Calculated properties

- Sc<sub>5</sub>SiSe<sub>2</sub>S<sub>2</sub> (C2/m, #12): AM05 (remark: doubtful: it includes the strain energy of another functional's geometry) formation enthalpy -1.6 eV per atom
- (10-11) Ru<sub>4</sub>Ir surface (R-3m, #166), 6.9-Å-thick slab: r2SCAN E<sub>vac</sub> − E<sub>F</sub> 4.7 eV
- Ta2Mo3S5Se5 (Cm), sheet, 1 layer: r2SCAN+D3(BJ) mean nearest-neighbour distance 2.468 angstrom, vertical height h between the lowest and highest atoms 3.429 angstrom, unit-cell edge length a 3.316 angstrom, b lattice parameter 28.67 angstrom
- Co<sub>4</sub>ZnGa<sub>3</sub> (P4/mmm, #123): r2SCAN D(E) averaged from about 0.2 eV below to about 0.2 eV above E<sub>F</sub> 0.343 states/eV per atom, Voigt–Reuss–Hill shear modulus 103.1 GPa, E<sub>VRH</sub> 263.4 GPa, C11 292.6 GPa, C12 152.8 GPa, C13 148.8 GPa
- (110) PdCuAl<sub>2</sub> surface (Fm-3m, #225), 8.5-Å-thick slab: r2SCAN+SOC (remark: doubtful: it includes the strain energy of another functional's geometry) E<sub>surf</sub> 1.3 J/m^2
- (100) Mg<sub>2</sub>Ga<sub>2</sub>Al<sub>3</sub> surface (C2/m, #12), 14.2-Å-thick slab: vdW-DF-cx (remark: doubtful: it includes the strain energy of another functional's geometry) E<sub>surf</sub> 0.9 J/m^2
- YIrGa (Pnma, #62), Ti<sub>Y</sub>, 1 out of 8: PET-OMat-S (machine-learned potential) energy of substitution 1.1 eV
- ordered Hf<sub>0.2</sub>Zr<sub>0.8</sub>N (I4/mmm, #139), Nb<sub>Zr</sub> (site 2 of 2), 25% Nb doping: HSE12s (remark: doubtful: the average over energy may be far from the value at the Fermi level itself, and can even change the other way) D(E) averaged from about 0.4 eV below to about 0.4 eV above E<sub>F</sub> 0.267 states/eV per atom